Relaxed structures from a DFT study of the reaction N-SiH(NMe2)2* + N → N-SiH(NMe2)(NMeCH2)* + NH (hydrogen abstraction by a radical; following N-H* + SiH(NMe2)3 → N-SiH(NMe2)2* + HNMe2; the grafted Si is bonded to one NH of the surface) on β-Si3N4(0001) with 6.0 NH2 and 6.0 NH per nm²

They can include metastable forms, forms that only their symmetry keeps from distorting, and reference structures, such as a clean host or a free molecule. Many lattices were held, and may come from another functional. Learned potentials proposed many of the starting structures, and made any amorphous part.

A slab (4 C, 56 H, 71 N and 46 Si atoms, net moment 1 μB), relaxed in r2SCAN+rVV10 with the first 60 atoms held:
177
Lattice="13.1581 0 0 -6.5791 11.3953 0 0 0 27.5" pbc="T T F"
H 10.907 0.976 6
H 6.859 1.361 6
H 1.971 1.461 6
H 4.328 4.775 6
H 0.28 5.159 6
H 8.55 5.26 6
H -2.251 8.573 6
H 6.859 8.958 6
H 1.971 9.058 6
H 4.546 1.866 6.36
H -0.657 2.727 6.36
H 9.269 3.005 6.359
H -2.033 5.664 6.36
H 5.922 6.525 6.36
H 2.689 6.803 6.359
H 4.546 9.463 6.36
H -0.657 10.323 6.36
H -3.89 10.602 6.359
N 8.772 0 7.197
Si 10.487 0.212 7.197
Si 7.731 1.379 7.197
Si 1.52 2.207 7.197
N -0.203 2.392 7.197
N 4.609 2.426 7.197
N 8.752 2.779 7.197
N 2.193 3.798 7.197
Si 3.908 4.011 7.197
Si 1.152 5.177 7.197
Si 8.099 6.006 7.197
N -1.97 6.225 7.197
N 6.376 6.191 7.197
N 2.173 6.577 7.197
N -4.386 7.597 7.197
Si -2.672 7.809 7.197
Si 7.731 8.975 7.197
Si 1.52 9.804 7.197
N -0.203 9.989 7.197
N 4.609 10.023 7.197
N -4.406 10.375 7.197
N 4.386 0 8.649
N 10.985 1.02 8.649
N 1.97 1.372 8.649
N 6.783 1.406 8.649
Si 5.059 1.591 8.649
Si -1.152 2.42 8.649
Si 9.251 3.586 8.649
N -2.193 3.799 8.649
N 4.406 4.818 8.649
N 0.203 5.205 8.649
N 8.549 5.171 8.649
Si -1.52 5.389 8.649
Si 5.427 6.218 8.649
Si 2.672 7.384 8.649
N 4.386 7.597 8.649
N -2.173 8.617 8.649
N 1.97 8.969 8.649
N 6.782 9.003 8.649
Si 5.059 9.188 8.649
Si -1.152 10.017 8.649
Si -3.908 11.183 8.649
Si 10.492 0.2 10.102
Si 7.739 1.389 10.101
Si 1.505 2.208 10.101
N -0.22 2.392 10.095
N 4.616 2.413 10.093
N 8.762 2.791 10.093
N 2.192 3.799 10.13
Si 3.913 3.998 10.099
Si 1.159 5.189 10.101
Si 8.087 6.007 10.101
N -1.961 6.211 10.094
N 6.361 6.19 10.094
N 2.183 6.59 10.094
N -4.386 7.597 10.129
Si -2.664 7.797 10.102
Si 7.739 8.987 10.1
Si 1.505 9.802 10.105
N -0.219 9.988 10.094
N 4.616 10.009 10.095
N -4.401 10.39 10.093
N 2.193 11.392 10.13
N 4.383 0.001 11.639
N 10.99 1.001 11.556
N 1.949 1.377 11.555
N 6.794 1.422 11.551
Si 5.076 1.585 11.552
Si -1.163 2.407 11.558
Si 9.248 3.601 11.555
N -2.191 3.799 11.648
N 4.412 4.8 11.554
N 0.217 5.222 11.556
N 8.534 5.175 11.553
Si -1.504 5.387 11.557
Si 5.42 6.204 11.555
Si 2.671 7.398 11.554
N -2.169 8.6 11.554
N 1.945 8.967 11.565
N 6.795 9.018 11.554
Si 5.076 9.184 11.555
Si -1.168 10.007 11.554
Si -3.914 11.2 11.553
N 4.389 7.596 11.651
N -0.159 2.416 12.94
N 4.566 2.447 12.936
N 8.752 2.726 12.935
N 6.425 6.216 12.937
N -2.01 6.256 12.939
N 2.198 6.51 12.943
N -0.167 10.027 12.935
N 4.558 10.051 12.936
N -4.405 10.326 12.936
Si 10.469 0.23 13.02
Si 7.719 1.367 13.016
Si 1.536 2.205 13.02
Si 3.9 4.015 13.011
Si 1.146 5.155 13.017
Si 8.122 6.007 13.017
Si -2.678 7.828 13.021
Si 7.729 8.961 13.013
Si 1.523 9.816 13.023
N 8.766 0.002 13.167
N 2.195 3.795 13.177
N -4.384 7.597 13.175
H 4.152 1.813 13.622
H 9.506 2.68 13.622
H -0.502 3.087 13.628
H -2.425 5.624 13.625
H 2.995 6.383 13.574
H 6.093 6.905 13.614
H 4.169 9.42 13.634
H -3.64 10.273 13.611
H -0.515 10.694 13.626
H 1.892 7.93 14.25
N 10.899 1.122 14.433
N 6.728 1.295 14.426
N 2.105 1.378 14.425
N 4.337 4.93 14.412
N 0.148 5.095 14.425
N 8.685 5.177 14.423
N -2.259 8.736 14.421
N 1.995 8.934 14.436
N 6.728 8.89 14.419
H 5.318 5.139 14.541
H 1.807 0.422 14.563
H 11.877 1.322 14.591
H 6.07 2.044 14.585
H 8.376 4.225 14.566
H -0.514 5.849 14.558
H -1.297 8.974 14.617
H 6.078 9.651 14.569
H 10.433 0.816 15.278
H 7.226 1.037 15.269
H 2.052 1.913 15.282
H 3.91 4.606 15.27
H 0.646 4.885 15.28
H 8.643 5.716 15.278
H -2.763 8.511 15.268
H 7.219 8.655 15.272
H 4.168 7.857 15.409
Si 1.821 9.382 16.071
H 1.925 10.864 16.173
C 4.174 7.903 16.499
H -1.023 7.393 16.685
H 5.066 8.468 16.815
N 0.279 9.053 16.824
H 4.288 6.875 16.876
H 0.701 7.003 16.861
H -0.42 11.061 16.926
N 2.955 8.499 17.002
C -0.086 7.692 17.176
C -0.613 10.037 17.207
H -1.572 9.743 17.613
H -0.219 7.588 18.262
C 2.919 8.568 18.45
H 2.012 9.075 18.79
H 3.786 9.116 18.849
H 2.932 7.563 18.896

A slab (4 C, 56 H, 71 N and 46 Si atoms, net moment 1 μB), relaxed in r2SCAN+rVV10 with the first 60 atoms held:
177
Lattice="13.1581 0 0 -6.5791 11.3953 0 0 0 27.5" pbc="T T F"
H 10.907 0.976 6
H 6.859 1.361 6
H 1.971 1.461 6
H 4.328 4.775 6
H 0.28 5.159 6
H 8.55 5.26 6
H -2.251 8.573 6
H 6.859 8.958 6
H 1.971 9.058 6
H 4.546 1.866 6.36
H -0.657 2.727 6.36
H 9.269 3.005 6.359
H -2.033 5.664 6.36
H 5.922 6.525 6.36
H 2.689 6.803 6.359
H 4.546 9.463 6.36
H -0.657 10.323 6.36
H -3.89 10.602 6.359
N 8.772 0 7.197
Si 10.487 0.212 7.197
Si 7.731 1.379 7.197
Si 1.52 2.207 7.197
N -0.203 2.392 7.197
N 4.609 2.426 7.197
N 8.752 2.779 7.197
N 2.193 3.798 7.197
Si 3.908 4.011 7.197
Si 1.152 5.177 7.197
Si 8.099 6.006 7.197
N -1.97 6.225 7.197
N 6.376 6.191 7.197
N 2.173 6.577 7.197
N -4.386 7.597 7.197
Si -2.672 7.809 7.197
Si 7.731 8.975 7.197
Si 1.52 9.804 7.197
N -0.203 9.989 7.197
N 4.609 10.023 7.197
N -4.406 10.375 7.197
N 4.386 0 8.649
N 10.985 1.02 8.649
N 1.97 1.372 8.649
N 6.783 1.406 8.649
Si 5.059 1.591 8.649
Si -1.152 2.42 8.649
Si 9.251 3.586 8.649
N -2.193 3.799 8.649
N 4.406 4.818 8.649
N 0.203 5.205 8.649
N 8.549 5.171 8.649
Si -1.52 5.389 8.649
Si 5.427 6.218 8.649
Si 2.672 7.384 8.649
N 4.386 7.597 8.649
N -2.173 8.617 8.649
N 1.97 8.969 8.649
N 6.782 9.003 8.649
Si 5.059 9.188 8.649
Si -1.152 10.017 8.649
Si -3.908 11.183 8.649
Si 10.492 0.2 10.101
Si 7.739 1.389 10.101
Si 1.505 2.209 10.101
N -0.219 2.393 10.094
N 4.618 2.414 10.094
N 8.761 2.791 10.094
N 2.192 3.8 10.131
Si 3.914 3.998 10.1
Si 1.158 5.19 10.101
Si 8.086 6.006 10.101
N -1.961 6.211 10.095
N 6.36 6.19 10.094
N 2.182 6.591 10.095
N -4.385 7.596 10.128
Si -2.664 7.797 10.1
Si 7.739 8.986 10.1
Si 1.506 9.801 10.105
N -0.218 9.987 10.093
N 4.615 10.009 10.096
N -4.4 10.389 10.092
N 2.193 11.392 10.13
N 4.386 0.001 11.64
N 10.988 1.003 11.552
N 1.954 1.377 11.552
N 6.797 1.42 11.555
Si 5.079 1.585 11.553
Si -1.164 2.408 11.556
Si 9.246 3.6 11.557
N -2.193 3.8 11.649
N 4.413 4.799 11.555
N 0.215 5.222 11.557
N 8.529 5.173 11.555
Si -1.506 5.387 11.558
Si 5.417 6.205 11.555
Si 2.669 7.398 11.556
N -2.166 8.602 11.551
N 1.945 8.967 11.566
N 6.794 9.012 11.552
Si 5.076 9.184 11.556
Si -1.163 10.008 11.552
Si -3.912 11.2 11.55
N 4.387 7.596 11.651
N -0.156 2.415 12.935
N 4.569 2.444 12.939
N 8.752 2.726 12.94
N 6.418 6.217 12.941
N -2.019 6.256 12.941
N 2.193 6.507 12.943
N -0.16 10.032 12.933
N 4.576 10.057 12.937
N -4.406 10.327 12.93
Si 10.48 0.231 13.019
Si 7.725 1.363 13.02
Si 1.536 2.202 13.017
Si 3.901 4.012 13.012
Si 1.146 5.148 13.016
Si 8.114 6.008 13.016
Si -2.689 7.831 13.011
Si 7.725 8.967 13.012
Si 1.532 9.816 13.028
N 8.776 0 13.173
N 2.198 3.791 13.175
N 8.767 7.597 13.169
H 4.148 1.81 13.62
H 9.513 2.673 13.62
H -0.501 3.078 13.63
H -2.456 5.624 13.614
H 2.988 6.391 13.579
H 6.086 6.908 13.616
H -3.65 10.275 13.615
H -0.491 10.729 13.604
H 4.27 9.431 13.678
H 1.831 7.925 14.269
N 10.903 1.141 14.422
N 6.732 1.277 14.428
N 2.101 1.373 14.425
N 4.338 4.918 14.421
N 0.141 5.08 14.417
N 8.68 5.18 14.423
N -2.268 8.761 14.402
N 1.967 8.926 14.443
N 6.751 8.896 14.438
H 5.32 5.13 14.539
H -0.554 5.808 14.518
H -1.3 9.032 14.504
H 1.784 0.422 14.56
H 11.887 1.308 14.583
H 6.066 2.02 14.59
H 8.382 4.223 14.557
H 6.132 9.668 14.655
H 10.456 0.796 15.263
H 7.225 1.016 15.273
H 2.024 1.91 15.279
H 3.932 4.561 15.277
H 0.641 4.929 15.284
H 8.622 5.713 15.281
H -2.655 8.431 15.276
H 7.294 8.657 15.26
H -0.052 7.805 15.69
Si 2.331 9.357 16.046
H 3.706 7.023 16.141
H 5.384 7.566 16.087
H 2.189 10.83 16.217
N 3.976 9.064 16.546
C 4.433 7.685 16.617
C 0.09 7.83 16.77
H 0.003 6.8 17.146
N 1.386 8.381 17.097
C 4.824 10.023 17.063
H -0.737 8.409 17.216
H 4.465 11.036 17.175
H 5.753 9.709 17.521
H 4.56 7.365 17.662
C 1.668 8.333 18.519
H 2.646 8.77 18.733
H 1.671 7.294 18.879
H 0.914 8.881 19.105

A slab (4 C, 56 H, 71 N and 46 Si atoms, net moment 1 μB), relaxed in r2SCAN+rVV10 with the first 60 atoms held:
177
Lattice="13.1581 0 0 -6.5791 11.3953 0 0 0 27.5" pbc="T T F"
H 10.907 0.976 6
H 6.859 1.361 6
H 1.971 1.461 6
H 4.328 4.775 6
H 0.28 5.159 6
H 8.55 5.26 6
H -2.251 8.573 6
H 6.859 8.958 6
H 1.971 9.058 6
H 4.546 1.866 6.36
H -0.657 2.727 6.36
H 9.269 3.005 6.359
H -2.033 5.664 6.36
H 5.922 6.525 6.36
H 2.689 6.803 6.359
H 4.546 9.463 6.36
H -0.657 10.323 6.36
H -3.89 10.602 6.359
N 8.772 0 7.197
Si 10.487 0.212 7.197
Si 7.731 1.379 7.197
Si 1.52 2.207 7.197
N -0.203 2.392 7.197
N 4.609 2.426 7.197
N 8.752 2.779 7.197
N 2.193 3.798 7.197
Si 3.908 4.011 7.197
Si 1.152 5.177 7.197
Si 8.099 6.006 7.197
N -1.97 6.225 7.197
N 6.376 6.191 7.197
N 2.173 6.577 7.197
N -4.386 7.597 7.197
Si -2.672 7.809 7.197
Si 7.731 8.975 7.197
Si 1.52 9.804 7.197
N -0.203 9.989 7.197
N 4.609 10.023 7.197
N -4.406 10.375 7.197
N 4.386 0 8.649
N 10.985 1.02 8.649
N 1.97 1.372 8.649
N 6.783 1.406 8.649
Si 5.059 1.591 8.649
Si -1.152 2.42 8.649
Si 9.251 3.586 8.649
N -2.193 3.799 8.649
N 4.406 4.818 8.649
N 0.203 5.205 8.649
N 8.549 5.171 8.649
Si -1.52 5.389 8.649
Si 5.427 6.218 8.649
Si 2.672 7.384 8.649
N 4.386 7.597 8.649
N -2.173 8.617 8.649
N 1.97 8.969 8.649
N 6.782 9.003 8.649
Si 5.059 9.188 8.649
Si -1.152 10.017 8.649
Si -3.908 11.183 8.649
Si 10.492 0.2 10.102
Si 7.739 1.389 10.101
Si 1.505 2.208 10.101
N -0.22 2.392 10.095
N 4.616 2.413 10.093
N 8.762 2.791 10.093
N 2.193 3.799 10.131
Si 3.914 3.998 10.1
Si 1.159 5.189 10.101
Si 8.087 6.007 10.101
N -1.961 6.211 10.094
N 6.361 6.19 10.094
N 2.183 6.59 10.094
N -4.386 7.598 10.13
Si -2.664 7.797 10.101
Si 7.739 8.987 10.1
Si 1.505 9.802 10.105
N -0.219 9.988 10.094
N 4.616 10.009 10.095
N -4.401 10.39 10.093
N 2.193 11.392 10.132
N 4.382 0.002 11.64
N 10.991 1.001 11.556
N 1.95 1.377 11.555
N 6.794 1.423 11.552
Si 5.076 1.586 11.553
Si -1.163 2.407 11.558
Si 9.248 3.602 11.554
N -2.191 3.799 11.648
N 4.412 4.799 11.555
N 0.217 5.223 11.557
N 8.533 5.175 11.553
Si -1.504 5.387 11.557
Si 5.42 6.204 11.555
Si 2.671 7.398 11.554
N -2.168 8.6 11.553
N 1.945 8.967 11.565
N 6.794 9.018 11.553
Si 5.076 9.184 11.555
Si -1.168 10.007 11.554
Si -3.914 11.2 11.553
N 4.389 7.596 11.651
N -0.158 2.417 12.94
N 4.567 2.447 12.938
N 8.753 2.727 12.934
N 6.425 6.216 12.937
N -2.012 6.255 12.938
N 2.199 6.509 12.943
N -0.167 10.03 12.934
N 4.558 10.051 12.936
N -4.405 10.325 12.935
Si 10.47 0.23 13.02
Si 7.72 1.368 13.017
Si 1.536 2.205 13.02
Si 3.901 4.015 13.014
Si 1.146 5.155 13.017
Si 8.121 6.007 13.016
Si -2.679 7.827 13.019
Si 7.729 8.961 13.011
Si 1.523 9.817 13.023
N 8.767 0.002 13.168
N 2.195 3.795 13.179
N -4.385 7.597 13.173
H 4.153 1.813 13.623
H 9.507 2.682 13.621
H -0.502 3.09 13.627
H -2.428 5.624 13.624
H 2.997 6.381 13.572
H 6.093 6.906 13.614
H 4.166 9.42 13.632
H -3.638 10.268 13.608
H -0.517 10.694 13.626
H 1.896 7.925 14.235
N 10.9 1.123 14.432
N 6.733 1.298 14.429
N 2.104 1.376 14.424
N 4.337 4.932 14.414
N 0.145 5.097 14.422
N 8.685 5.177 14.422
N -2.265 8.739 14.416
N 1.993 8.929 14.432
N 6.726 8.89 14.418
H 5.318 5.145 14.541
H -0.517 5.852 14.548
H 1.805 0.419 14.556
H 11.877 1.326 14.59
H 6.074 2.048 14.587
H 8.374 4.226 14.564
H -1.307 8.986 14.619
H 6.078 9.652 14.565
H 10.433 0.82 15.277
H 7.238 1.052 15.271
H 2.046 1.907 15.283
H 3.908 4.621 15.275
H 0.644 4.899 15.28
H 8.642 5.716 15.278
H -2.779 8.534 15.261
H 7.22 8.658 15.271
H 4.202 7.928 15.402
Si 1.806 9.349 16.073
H 1.927 10.828 16.197
C 4.193 7.95 16.492
H -1.004 7.339 16.559
H 4.391 6.928 16.846
H 5.03 8.582 16.831
N 0.255 9.022 16.807
H -0.482 11.022 16.787
H 0.696 6.981 16.942
N 2.92 8.424 16.993
C -0.133 7.663 17.145
C -0.676 10.004 17.088
H -1.562 9.741 17.649
H -0.387 7.585 18.21
C 2.858 8.412 18.442
H 2.968 7.388 18.827
H 1.9 8.805 18.79
H 3.659 9.018 18.891

A slab (4 C, 56 H, 71 N and 46 Si atoms, net moment 1 μB), relaxed in r2SCAN+rVV10 with the first 60 atoms held:
177
Lattice="13.1581 0 0 -6.5791 11.3953 0 0 0 27.5" pbc="T T F"
H 10.907 0.976 6
H 6.859 1.361 6
H 1.971 1.461 6
H 4.328 4.775 6
H 0.28 5.159 6
H 8.55 5.26 6
H -2.251 8.573 6
H 6.859 8.958 6
H 1.971 9.058 6
H 4.546 1.866 6.36
H -0.657 2.727 6.36
H 9.268 3.005 6.359
H -2.033 5.664 6.36
H 5.922 6.525 6.36
H 2.69 6.803 6.359
H 4.546 9.463 6.36
H -0.657 10.323 6.36
H -3.89 10.602 6.359
N 8.772 0 7.197
Si 10.487 0.212 7.197
Si 7.731 1.378 7.197
Si 1.52 2.207 7.197
N -0.203 2.392 7.197
N 4.609 2.426 7.197
N 8.752 2.779 7.197
N 2.193 3.798 7.197
Si 3.908 4.011 7.197
Si 1.152 5.177 7.197
Si 8.099 6.006 7.197
N -1.97 6.225 7.197
N 6.376 6.19 7.197
N 2.173 6.577 7.197
N -4.386 7.597 7.197
Si -2.672 7.809 7.197
Si 7.731 8.975 7.197
Si 1.52 9.804 7.197
N -0.203 9.989 7.197
N 4.609 10.023 7.197
N -4.406 10.375 7.197
N 4.386 0 8.649
N 10.985 1.02 8.649
N 1.97 1.372 8.649
N 6.782 1.406 8.649
Si 5.059 1.591 8.649
Si -1.152 2.42 8.649
Si 9.251 3.586 8.649
N -2.193 3.798 8.649
N 4.406 4.818 8.649
N 0.203 5.205 8.649
N 8.549 5.171 8.649
Si -1.52 5.39 8.649
Si 5.427 6.218 8.649
Si 2.672 7.384 8.649
N 4.386 7.597 8.649
N -2.173 8.617 8.649
N 1.97 8.969 8.649
N 6.782 9.003 8.649
Si 5.059 9.188 8.649
Si -1.152 10.017 8.649
Si -3.908 11.183 8.649
Si 10.492 0.201 10.102
Si 7.739 1.389 10.101
Si 1.505 2.208 10.102
N -0.22 2.392 10.095
N 4.616 2.413 10.094
N 8.761 2.791 10.094
N 2.192 3.799 10.131
Si 3.914 3.998 10.101
Si 1.159 5.189 10.101
Si 8.086 6.007 10.101
N -1.962 6.212 10.095
N 6.361 6.19 10.094
N 2.183 6.589 10.094
N -4.386 7.598 10.13
Si -2.665 7.797 10.101
Si 7.738 8.988 10.1
Si 1.505 9.802 10.104
N -0.219 9.988 10.094
N 4.616 10.009 10.095
N -4.401 10.39 10.093
N 2.193 11.393 10.131
N 4.383 0.002 11.64
N 10.99 1.002 11.557
N 1.95 1.377 11.555
N 6.794 1.422 11.552
Si 5.076 1.586 11.554
Si -1.164 2.408 11.558
Si 9.247 3.601 11.556
N -2.192 3.8 11.65
N 4.413 4.799 11.556
N 0.217 5.222 11.556
N 8.534 5.176 11.554
Si -1.504 5.387 11.558
Si 5.42 6.204 11.556
Si 2.671 7.398 11.553
N -2.17 8.602 11.552
N 1.947 8.967 11.562
N 6.795 9.018 11.554
Si 5.076 9.184 11.556
Si -1.166 10.008 11.553
Si -3.913 11.2 11.553
N 4.389 7.596 11.652
N -0.159 2.416 12.94
N 4.567 2.447 12.938
N 8.75 2.727 12.937
N 6.426 6.218 12.938
N -2.01 6.258 12.939
N 2.197 6.509 12.943
N -0.166 10.023 12.933
N 4.559 10.051 12.936
N -4.403 10.326 12.935
Si 10.47 0.23 13.02
Si 7.718 1.365 13.017
Si 1.536 2.205 13.02
Si 3.9 4.015 13.014
Si 1.145 5.154 13.017
Si 8.123 6.009 13.018
Si -2.677 7.83 13.018
Si 7.729 8.962 13.013
Si 1.525 9.814 13.02
N 8.766 0.001 13.166
N 2.195 3.794 13.178
N -4.383 7.6 13.176
H 4.154 1.813 13.623
H 9.505 2.679 13.622
H -0.501 3.09 13.626
H -2.427 5.626 13.625
H 2.995 6.38 13.572
H 6.093 6.907 13.615
H 4.162 9.421 13.631
H -3.641 10.277 13.613
H -0.519 10.677 13.631
H 1.899 7.928 14.236
N 10.898 1.123 14.433
N 6.73 1.289 14.43
N 2.102 1.375 14.426
N 4.336 4.931 14.414
N 0.145 5.09 14.422
N 8.685 5.179 14.424
N -2.257 8.737 14.426
N 2.005 8.931 14.427
N 6.728 8.893 14.42
H 5.316 5.143 14.546
H 1.792 0.422 14.559
H 11.876 1.327 14.588
H 6.074 2.041 14.59
H 8.378 4.226 14.561
H -0.519 5.84 14.562
H -1.281 8.911 14.637
H 6.075 9.653 14.563
H 10.438 0.81 15.279
H 7.238 1.045 15.271
H 2.04 1.91 15.283
H 3.901 4.626 15.275
H 0.634 4.861 15.278
H 8.635 5.714 15.28
H -2.761 8.452 15.256
H 7.224 8.669 15.273
H 4.144 7.882 15.358
Si 1.791 9.378 16.059
H 1.992 10.847 16.19
C 4.171 7.896 16.446
H 0.518 7.019 16.667
H -1.175 7.538 16.708
H 4.313 6.866 16.797
H 5.042 8.486 16.766
N 0.255 9.095 16.772
H -1.615 10.067 16.922
N 2.937 8.444 16.985
C -0.17 7.75 17.1
H -0.203 11.114 17.098
C -0.596 10.122 17.332
H -0.19 7.584 18.188
C 2.828 8.398 18.362
H -0.67 10.034 18.427
H 1.969 8.852 18.835
H 3.675 8.06 18.945
